Calculated properties

(110)-oriented monoclinic V5O6 surface [C2/m]; r2SCAN meta-GGA; specific surface energy: 1.87 J m-2
LaNiB [Pbam]; r2SCAN meta-GGA; calculated bandgap: 0.00 eV
orthorhombic Pt2Ni2Fe [Cmmm]; r2SCAN meta-GGA; bulk modulus K: 220 GPa
monoclinic MoSbO5 [Cc]; r2SCAN+rVV10; ΔHf: -1.84 eV per atom
Ca5VP4 [C2/m]; r2SCAN meta-GGA; V/N: 24.8 Å³/atom
hexagonal CuMn3Ta2 [P63/mmc]; r2SCAN meta-GGA; net magnetization: 0.00 μ_B/atom
triclinic Fe3Li2N3 [P1]; r2SCAN meta-GGA; net magnetization: 0.00 μ_B/atom
tetragonal AuVHf2 [P4/nmm]; PET-OMat, harmonic, on a structure that the potential relaxed and DFT didn't; frequency of the softest zone-centre optic mode with a machine-learning interatomic potential (negative when imaginary): -14 cm⁻¹; maximum phonon frequency at Γ from a machine-learned interatomic potential (no NAC): 251 cm⁻¹; lowest cell-doubling zone-boundary phonon frequency (MLIP, imaginary modes shown as negative): -14 cm⁻¹; frequency of the most unstable phonon mode with a machine-learned interatomic potential (negative, or 0 if all modes are stable): -14 cm⁻¹; phonon ω_max (MLIP): 251 cm⁻¹
tetragonal PtRh3Mn4 [I4/mmm], reaction: release_Mn; the RPA on a reaction (on r2SCAN's orbitals); energy required to release solid manganese within the random phase approximation: 0.80 eV per Mn atom
CuSiO3 [Pbam]; r2SCAN+U; ΔHf: -2.16 eV per atom
orthorhombic Cu2Ti4Ba [Cmcm]; r2SCAN meta-GGA; ΔHf: 0.07 eV per atom
tetragonal Co4BaN2 [I41/amd]; r2SCAN meta-GGA (remark: the magnetic order is undecided); maximum local magnetic moment: 1.83 μB; magnetisation μ0M: 0.88 T; magnitude of the spin polarization at the Fermi level: 67 %; ferromagnetic stabilization energy relative to the lowest competing magnetic order: 2 meV per magnetic atom